Computed values

| compound | symmetry | system | functional | remark | result |
|---|---|---|---|---|---|
| PtTiZr$_{4}$ | Amm2 | - | PET-OMat-S (machine-learned potential) | - | E$_{form}$ -0.32 eV per atom |
| ordered MoSSe$_{0.5}$Te$_{0.5}$ | P$\bar{6}$m2 | neutral Se vacancy (VSe), 36-atom supercell | r²SCAN+D3(BJ) | - | mean radial displacement of the defect's first coordination shell (positive outward) -0.011 Å; largest host-atom relaxation distance 0.067 Å |
| Al$_{2}$GaAs$_{3}$ | Pm | neutral Ga vacancy (VGa) (site 1 of 2), supercell size: 24 atoms, reference: pure elements | r2SCAN meta-GGA | doubtful | ΔE$_{f}$ 3.90 eV |
| Ru2NdGe2 | I4/mmm | (100)-oriented surface, 4.2 Å film | r2SCAN meta-GGA | - | mean density of states in a window of roughly ±0.2 eV centred on E$_{F}$ 1.028 states/eV per atom |
| layered NbLiO$_{2}$ | - | Li-site As (AsLi), on 1 of 8 sublattice sites | DFT (PBEsol) | - | cell spin magnetic moment 2 μ_B; largest atomic spin magnetic moment 0.711 μ_B |
| LaYO4 | Cm | (010) surface, 7.9 Å film | r²SCAN+D3(BJ) | - | electron affinity (EA) 0.80 eV |
| Mn$_{2}$TaHf | P4/mmm | Hf-site Zr (ZrHf), on 1 of 8 sublattice sites | MACE-MPA-0 (machine-learned potential) | - | substitution energy 0.31 eV |
| HNiOCl | Cm | Ni-site Pd (PdNi), on 1 of 9 sublattice sites | DFT (PBEsol) | - | computed maximum bandgap in the neighbourhood of the Fermi energy 0.641 eV; computed ε(lowest unoccupied) − ε(highest occupied) 0.641 eV |
| InNi$_{2}$Y(11$\bar{2}$0) surface | R$\bar{3}$m | film 4.4 angstroms in thickness | MACE-MPA-0 (machine-learned potential) | - | surface formation energy 1.01 J m⁻² |
| Ce2Br5 | P21/m | (001) surface, 13.4 Å film | DFT (PBEsol) | - | surface formation energy 0.13 J m⁻² |
| Fe5Si | P-3m1 | (11-20) surface, 5.9 Å film | r2SCAN meta-GGA | - | electron work function 4.80 eV |
| Al$_{3}$AuNi$_{4}$ | P4/mmm | Al-site Zn (ZnAl) (site 1 of 3), on 1 of 12 sublattice sites | DFT-LDA | doubtful: it includes the strain energy of another functional's geometry | substitution energy 0.81 eV |